Simulation summary

We ran r2SCAN meta-GGA on slip by 1/2[1-10] on (111) in cubic AlAs (aluminum arsenide) [F-43m] (shuffle plane, 2% in-plane biaxial compression) and found that its slip vector length is 3.935 Å.